RPA@r2SCAN gives ordered Ba₀.₅Sr₀.₅O₂ [Cmmm, no. 65] a ΔH_mix relative to BaO₂ (I4/mmm) and SrO₂ (I4/mmm) of 35.01 meV atom⁻¹.